Computed values

PBEsol predicts that triclinic Au₂AlGaSSe₃ (space group P1) (remark: doubtful) has an average ε∞ of 9.776 and an isotropically averaged refractive index n(λ → ∞) of 3.127.